Computed values

TiFe$_2$Al intermetallic (P4/mmm), ε$_{biax}$ = -2.25% in the (100) plane / EAM (force field) / E$_{strained}$ − E$_{unstrained}$: 3.328 meV per atom / average in-plane normal stress (+ tensile, − compressive): -1.454 GPa
potassium niobium oxide KNbO$_3$ (P4mm), [110], [001] shear strain component = +5.4% / PBEsol / E$_{strained}$ − E$_{unstrained}$: 8.492 meV per atom / τ$_{shear}$: 4.388 GPa
ullmannite-type BiIrSe, uniaxial [111] strain of +1.6% / SevenNet-l3i5 (machine-learned potential) / E$_{strained}$ − E$_{unstrained}$: 1.716 meV per atom / uniaxial stress σ (positive in tension): 1.597 GPa
barium manganese germanide BaMn$_2$Ge$_2$ (I4/mmm), ε$_{biax}$ = +1% in the (001) plane / SevenNet-l3i5 (machine-learned potential) (remark: doubtful: it relaxed to a cell whose proportions differ from the given one's by over 8%) / E$_{strained}$ − E$_{unstrained}$: 1.010 meV per atom / average in-plane normal stress (+ tensile, − compressive): 0.726 GPa